Calculated properties

1. Sc3Zr2N5 in C2/m, along: 2 0 3: DFT (r2SCAN) ideal tensile strength σ_ideal 26.4 GPa, ε at σ_max in tension 14 %